Computed values

Mg2PBr (R3m, No. 160), -1% biaxial strain in the (11-20) plane by GLLB-SC -> mean electron mass 0.28 electron masses
YNaCs2Cl6 (Fm-3m, No. 225) by GLLB-SC -> mean electron mass 1.32 electron masses
TaAl3O7 (C2221, No. 20) by r2SCAN+rVV10 -> mean electron mass 1.04 electron masses
Sc2Ni2SnTe (R3m) by LDA (remark: doubtful: the gap is so narrow that the bands may be inverted) -> mean electron mass 0.75 electron masses
CsRbCd2F6 (Fm-3m), -2% uniaxial strain along [111] by PBE -> mean electron mass 0.42 electron masses
Ti2SrBaO6 (P4/mmm, No. 123) by PBEsol -> mean electron mass 0.57 electron masses
Zn3CdMg2Se6 (P3m1, No. 156), +0.5% biaxial strain in the (11-20) plane by PBEsol -> mean electron mass 0.11 electron masses
SnTiCa2O6 (P4/mmm, No. 123) by PBEsol (remark: doubtful) -> mean electron mass 0.65 electron masses
8H-ZnS by LDA -> mean electron mass 0.15 electron masses [experiment: ZnS (phase not stated): electron mass = 0.28 m_e (at Γ)]
ZrO2 (P42/nmc, No. 137), -3.6% biaxial strain in the (110) plane by revPBE -> mean electron mass 0.74 electron masses
Sr2HfTiO6 (P4/mmm), +4.5% biaxial strain in the (110) plane by PBE -> mean electron mass 0.75 electron masses
B4N3P (P-6m2) by PBEsol+D3(BJ) -> mean electron mass 0.09 electron masses
Sn4S2TeSe (Pm, No. 6), +2.4% biaxial strain in the (001) plane by LDA -> mean electron mass 0.28 electron masses
Pb2SnTiO6 (Pmm2) by PBE -> mean electron mass 0.81 electron masses
GeSn5N8 (F-43m, No. 216), +3% uniaxial strain along [001] by SCAN -> mean electron mass 0.11 electron masses
AlIn3P4 (Pmm2, No. 25) by PBE -> mean electron mass 0.09 electron masses
TaBiSr2O6 (I4/m, No. 87) by PBE -> mean electron mass 0.59 electron masses
AlGaInN3 (P3m1, No. 156), +2.25% biaxial strain in the (0001) plane by PBEsol -> mean electron mass 0.14 electron masses
NbTaO5 (Pm, No. 6), -0.75% uniaxial strain along [100] by PBEsol (remark: doubtful) -> mean electron mass 0.49 electron masses
Sc2Sb2Se3Te3 (Cm) by PBE+D3(BJ) (remark: doubtful) -> mean electron mass 1.18 electron masses
SnMg2SiAs4 (C2, No. 5) by PBEsol -> mean electron mass 0.08 electron masses
MoW3S3Se5 (P3m1, No. 156), -3.6% biaxial strain in the (0001) plane, other dimensions held by GFN1-xTB (tight binding) -> mean electron mass 0.73 electron masses
Hf3SnO8 (C222) by PBEsol -> mean electron mass 0.73 electron masses
Mg2ZrSnO6 (Fm-3m) by mBJ -> mean electron mass 0.41 electron masses